First-principles data

crystal; space group; case; theory; remark; result
GdCuO₃; Pnma; -; DFT-PBEsol; without LO-TO splitting; highest optical phonon frequency at Γ 626 cm⁻¹
ordered Mg₂.₅Zn₀.₅Ag; Pbam; -; HISS; -; electronic density of states near the Fermi level (within about 0.4 eV) 0.243 states/eV per atom
ZrFe6Ge6; P6/mmm; neutral Ge vacancy (site 2 of 3), 39-atom cell, from the pure elements; PET-OMat-S (machine-learned potential); not the ground state; defect formation enthalpy ΔHf 1.29 eV
NiSbTe; P213; -; r2SCAN+rVV10; -; electronic density of states near the Fermi level (within about 0.4 eV) 0.474 states/eV per atom